Calculated properties

We ran B3LYP-D4/C-PCM with 12 explicit outer waters on aqueous [Zr(C6H5O7)(H2O)5]⁺ (square antiprismatic, singlet, ligand bound by 1 alcohol O and 2 carboxyl O, protonated at carboxyl O; ligand, in any protonation state: citrate) and found that its average bond distance between Zr and the ligand's alcohol O is 2.074 Å, its ⟨r(Zr–O_carboxyl)⟩ is 2.171 Å, its Zr–water bond distance (avg.) is 2.281 Å, its number of H-bonds donated to outer-shell waters is 9 and its number of H-bonds accepted from outer-shell waters is 6. We ran rev-vdW-DF2 on the reaction AlH3(N(CH3)3)* → AlH3* + N(CH3)3* on Al-terminated θ-CuAl2(001) precovered with 21.9 Cu per nm² (1.46 nm² cell) (remark: the layer has a lower arrangement that the search missed; the surface itself rearranges; counts from the reactant's rearranged layer; the layer is metastable) and found that its breaking Al-N bond distance at the TS is 3.03 Å, its magnitude of the TS imaginary frequency with the slab atoms held fixed is 68 1/cm, its net Bader charge on the adsorbate in the activated complex is 0.25 e and its zero-point energy correction to the forward activation energy is -0.07 eV.